Formula & Symmetry & Functional & Average Bader volume of Tl [Å³] & Average Bader volume of Ag [Å³] & Average Bader volume of Al [Å³] & Average Bader volume of F [Å³] \\
\hline
TlAg2AlF6 & No. 148 & DFT (r2SCAN) & 26.2 & 20.0 & 3.0 & 13.0 \\